DFT results

K2Pt [Fm-3m], (110) surface, 10.6 Å film by HISS (remark: doubtful: it includes the strain energy of another functional's geometry) -> E_surf 0.24 J/m2
Cs2UO4 [I4/mmm], (100) surface, 10.9 Å film by DFT (PBEsol) -> E_surf 0.50 J/m2